crystal & symmetry & case & method & remark & result & measured \\
\hline
TaNb$_2$N$_3$ & C2/m & - & WC & - & D(E) averaged from about 0.4 eV below to about 0.4 eV above E$_F$ 0.192 states/eV per atom & - \\
rock-salt SnSb & - & +2.4% biaxial strain in the (001) plane & PBE+D3(BJ) & - & computed band gap E$_g$ 0.00 eV & unstrained SnSb (phase not stated): band gap 0 eV (a metal, no gap) \\
Pt$_3$LiPd & P2$_1$/m & - & PET-OMat-S (machine-learned potential) & - & Hill shear modulus 66.96 GPa; E$_{VRH}$ 177.8 GPa; Γ-point frequency of the computational cell's topmost phonon branch 371.9 cm⁻¹; ΔE vs. P2/m order 14.93 meV atom⁻¹ & - \\
Hf$_4$ZrCN$_4$ & R3m & +1% biaxial strain in the (0001) plane & PET-MAD-S 1.6 (machine-learned potential) & - & elastic strain energy 2.889 meV atom⁻¹; mean biaxial stress (tension positive) 3.856 GPa & - \\
SnSSe & - & sheet & PBE & doubtful & ionization potential (IP) 5.53 eV & - \\
W3MoO12 & Cmmm & - & LDA & - & lattice parameter along the a axis 7.571 Å; cell length b 15.14 Å; unit-cell parameter c 3.786 Å; theoretical density 6.423 g/cm³; ⟨d$_{NN}$⟩ 1.891 Å & - \\
EuIn2As2 & P63/mmc & - & PBEsol & doubtful & D(E) averaged from about 0.2 eV below to about 0.2 eV above E$_F$ 0.244 states/eV per atom; spin polarization near the Fermi level 87.30 % & - \\
ordered Ga$_{0.75}$Al$_{0.25}$N & R$\bar{3}$m & on the lattice of Sc3AlN4 & r2SCAN & - & ⟨d$_{NN}$⟩ 2.187 Å; mean distance d$_{avg}$ of the 6 nearest atoms from the Ga site 2.210 Å & - \\
ZrSnS$_3$Se & P3m1 & - & rVV10 & - & mean atomic volume 24.3 Å³ per atom & - \\
LiSe$_2$NbO$_7$ & Cmcm & - & r2SCAN & - & computed smallest direct gap 2.753 eV & - \\
HfZrSi2O8 & I-4m2 & -2% biaxial strain in the (110) plane & PBEsol & - & mean atomic volume 10.6 Å³ per atom & - \\
MnCl2 & C2/m & -1% uniaxial strain along [100] & vdW-DF-cx & - & mean atomic volume 21.4 Å³ per atom & - \\
ordered Hf$_{0.5}$Zr$_{0.5}$SnS$_4$ & Pm & +2% biaxial strain in the (001) plane, other dimensions held & PET-OMAD-S+D3(BJ) (machine-learned potential) & - & elastic strain energy 6.598 meV atom⁻¹; mean biaxial stress (tension positive) 2.414 GPa & - \\
half-Heusler NiZnSb & - & - & PET-OMat-S (machine-learned potential) & - & lowest optical-branch frequency at the BZ center (negative for an imaginary mode) 139.9 cm⁻¹ & - \\
ordered Mg$_{0.25}$Hg$_{0.25}$Zn$_{0.5}$O & P3m1 & - & PBEsol+D3(BJ) & - & lowest optical-branch frequency at the BZ center (negative for an imaginary mode) 25.85 cm⁻¹ & - \\
MgNi2Zn & Fm-3m & - & PBEsol & - & mean atomic volume 12.4 Å³ per atom & - \\